Calculations on Sn₄PdNiOs₂Ta₄ (I-4) with MACE-MPA-0 (machine-learned potential) yield a bulk modulus B0 of 178 GPa.
With MACE-MPA-0 (machine-learned potential), we obtain for Ir₃Co₄Ru (Pmmm) a bulk modulus B0 of 279 GPa.
Calculations on Sr2ZrRuO6 (Fm-3m) with PBEsol yield a bulk modulus B0 of 181 GPa.
With MACE-MPA-0 (machine-learned potential), we obtain for Mg₂HgS₂Se (P3m1) a bulk modulus B0 of 49 GPa.
With PBEsol, we obtain for Co₅Nb₃Ti₂ (P4/mmm) a bulk modulus B0 of 217 GPa.
Calculations on NiPdCs₂H₆ (P-3m1) with PBEsol yield a bulk modulus B0 of 26 GPa.
With HSE06, we obtain for AuCr₄GeC₂ (P-6m2) a bulk modulus B0 of 223 GPa.
With HSE03, we obtain for Ga₃Ti (Pm-3m) (at the lattice parameters of TiAl₃) a bulk modulus B0 of 105 GPa.